Simulation summary

| Crystal | Case | Theory | Remark | Result |
|---|---|---|---|---|
| aqueous cleavage of the In-O bond of In(OH)2(H2O)-OGa(OH)2(H2O) (a cluster model of an oxide of In, Ga, Zn or Sn, such as IGZO or ITO) by F⁻ | plus 3 explicit H2O, etchant conc. 1 M, route beginning with attachment of the incoming group to the metal | LC-ωPBE-D3(BJ)/SMD//B3LYP-D4 | this method missed its lab check; the change with temperature is unreliable; the metal has fewer neighbors than in many solids, so may react far more easily than its film; the metal may hold too few waters; ωB97M-V's barriers on metals are below measured ones; forms with a further bridge, which can be much lower, were left out | log10 of the reaction rate per bond in 1/s from the Eyring equation at 80 °C with 1 M etchant 8.3 |
| OH⁻-mediated Ge–Si bond scission in the SiGe model cluster Ge(SiH3)3-SiH3 in water | 3 additional explicit water molecules, 1 M etchant, direct pathway without adduct formation | LC-ωPBE-D3(BJ)/SMD//B3LYP-D4 | this method missed its lab check; the change with temperature is unreliable; ωB97M-V's barriers for Ge and SiGe are far above those from measured etch rates | log10 of the reaction rate per bond in 1/s from the Eyring equation at 80 °C with 1 M etchant -10.1 |
| H2O2-mediated oxidation of the SiGe model compound Si(GeH3)(SiH3)(OH)–H at the Si–H bond in water | 3 additional explicit water molecules, 1 M etchant, stepwise oxidation | PBE0-D3(BJ)/SMD//B3LYP-D4 | this method missed its lab check; the change with temperature is unreliable | log10 of the reaction rate per bond in 1/s from the Eyring equation at 80 °C with 1 M etchant -4.7 |
| the aqueous cleavage of the Si-H bond of Si(AsH2)(SiH3)(OH)-H (a cluster model of silicon with arsenic) by HF | 3 further explicit waters, etchant at 1 mol/L, associative path | PBE0-D3(BJ)/SMD//B3LYP-D4 | this method missed its lab check; the change with temperature is unreliable | log10 of the reaction rate per bond in 1/s from the Eyring equation at 80 °C with 1 M etchant 2.8 |
| breaking of the germanium–germanium bond in GeH(GeH3)(SiH3)-GeH3 (a molecular model of SiGe) by the F⁻ ion in water | 3 additional explicit water molecules, 1 M etchant, direct pathway without adduct formation | ωB97M-V/C-PCM//B3LYP-D4 | this method missed its lab check; the change with temperature is unreliable; ωB97M-V's barriers for Ge and SiGe are far above those from measured etch rates | log10 of the reaction rate per bond in 1/s from the Eyring equation at 80 °C with 1 M etchant -12.2 |
| Si(NH2)2(OH)-NHSiH3 + NH3 reaction in water (Si–N bond breaking, silicon nitride cluster model) | associative attack at 1 molar etchant, with 3 more water molecules included explicitly | r2SCAN-D4/SMD//B3LYP-D4 | this method missed its lab check; the change with temperature is unreliable; ωB97M-V's Si-N barriers are far below those from measured etch rates | log10 of the reaction rate per bond in 1/s from the Eyring equation at 80 °C with 1 M etchant -0.5 |
| oxidation by H2O2(aq) combined with H3O⁺ of the gallium-arsenic bond in the Ga(OH)2(H2O)-AsH2 cluster used to model GaAs | microsolvated by 3 additional waters, 1 M etchant with its components preassociated, oxidation via a stepwise route | PBE0-D3(BJ)/SMD//B3LYP-D4 | this method missed its lab check; the change with temperature is unreliable; B3LYP-D4 and ωB97M-V disagree, so the saddle may be misplaced; the metal has fewer neighbors than in many solids, so may react far more easily than its film; the metal may hold too few waters; ωB97M-V's barriers on metals are below measured ones | per-bond log10 TST rate (rate in s⁻¹) for 1 M preassociated etchant at T = 80 °C -1.3 |
| the aqueous cleavage of the Si-O bond of SiH3-OSiH3 (a cluster model of hydrogen silsesquioxane) by water | 3 further explicit waters, in pure water, associative path | LC-ωPBE-D3(BJ)/SMD//B3LYP-D4 | this method missed its lab check; the change with temperature is unreliable | decadic logarithm of the Eyring–Polanyi rate per bond in s⁻¹ at 80 °C in neat water -0.9; decadic logarithm of the Eyring–Polanyi rate per bond in s⁻¹ at 160 °C in neat water 0.0 |
| Si-Ge oxidation reaction of SiH2(OH)-GeH3 (a molecular model of SiGe) with aqueous peroxyacetic acid | 3 additional explicit water molecules, 1 M etchant, stepwise oxidation | PBE0-D3(BJ)/SMD//B3LYP-D4 | this method missed its lab check; the change with temperature is unreliable; ωB97M-V's barriers for Ge and SiGe are far above those from measured etch rates | log10 of the reaction rate per bond in 1/s from the Eyring equation at 80 °C with 1 M etchant 1.1 |
| aqueous Si–N hydrolysis (cluster: Si(NH2)3-NHSi(CH3)3, model for: SiCN, reagent: H2O, assisting species: H3PO4) | associative attack at 1 molar etchant, with 3 more water molecules included explicitly | PBE0-D3(BJ)/SMD//B3LYP-D4 | this method missed its lab check; the change with temperature is unreliable; the vibrations don't confirm a saddle; probably overstates the barrier, as another protonated group would leave first; ωB97M-V's Si-N barriers are far below those from measured etch rates | log10 of the reaction rate per bond in 1/s from the Eyring equation at 80 °C with 1 M etchant -0.4; log10 of the reaction rate per bond in 1/s from the Eyring equation at 160 °C with 1 M etchant 2.2 |
| hydrolytic Si–N scission mediated by aqueous H2SO4 in a SiF3-N(SiH3)2 cluster representing silicon nitride | with 3 extra water molecules treated explicitly, 1 mol L⁻¹ preassembled etchant, via an associative pathway | PBE0-D3(BJ)/SMD//B3LYP-D4 | this method missed its lab check; the change with temperature is unreliable; ωB97M-V's Si-N barriers are far below those from measured etch rates | per-bond log10 TST rate (rate in s⁻¹) for 1 M preassociated etchant at T = 80 °C 3.2; per-bond log10 TST rate (rate in s⁻¹) for 1 M preassociated etchant at T = 160 °C 3.2 |
| splitting by HF, with water as the solvent, of the Si–O bond in the SiH(SiH3)2-OH cluster used to model silicon | associative attack at 1 molar etchant, with 3 more water molecules included explicitly | ωB97M-V/C-PCM//B3LYP-D4 | this method missed its lab check; the change with temperature is unreliable | log10 of the reaction rate per bond in 1/s from the Eyring equation at 80 °C with 1 M etchant 1.3 |
| H3PO4-assisted aqueous reaction of H2O with the ring cluster Si(NH2)2NH(SiH2NH)2 (a model of silicon nitride) that breaks the Si–N bond of Si(NH2)2-NH | associative attack at 1 molar etchant, with 3 more water molecules included explicitly | PBE0-D3(BJ)/SMD//B3LYP-D4 | this method missed its lab check; the change with temperature is unreliable; another path, with a much lower barrier, may be taken instead; ωB97M-V's Si-N barriers are far below those from measured etch rates | log10 of the reaction rate per bond in 1/s from the Eyring equation at 80 °C with 1 M etchant 5.9; log10 of the reaction rate per bond in 1/s from the Eyring equation at 160 °C with 1 M etchant 6.9 |
| Si-Si bond-breaking attack of OH⁻(aq) on the Si(OH)3-SiH3 cluster model of silicon | associative attack at 1 molar etchant, with 3 more water molecules included explicitly | r2SCAN-D4/SMD//B3LYP-D4 | this method missed its lab check; the change with temperature is unreliable | log10 of the reaction rate per bond in 1/s from the Eyring equation at 80 °C with 1 M etchant 5.4 |
| the aqueous cleavage of the Si-O bond of Si(CH3)3-OSiH3 (a cluster model of a low-k organosilicate) by water (helped by NH3) | 3 further explicit waters, etchant at 1 mol/L, direct path with no adduct | PBE0-D3(BJ)/SMD//B3LYP-D4 | this method missed its lab check; the change with temperature is unreliable | log10 of the reaction rate per bond in 1/s from the Eyring equation at 80 °C with 1 M etchant -3.0 |
| the aqueous cleavage of the Si-O bond of Si(OSiH3)(OH)2-OSiH3 (a cluster model of SiO2) by water (helped by NH3) | 3 further explicit waters, etchant at 1 mol/L, associative path | LC-ωPBE-D3(BJ)/SMD//B3LYP-D4 | this method missed its lab check; the change with temperature is unreliable | log10 of the reaction rate per bond in 1/s from the Eyring equation at 80 °C with 1 M etchant 0.7 |